First-principles data

## monoclinic AgTi(SO4)2 (C2/m)
r2SCAN+U results
electron band mass: 18.00 mₑ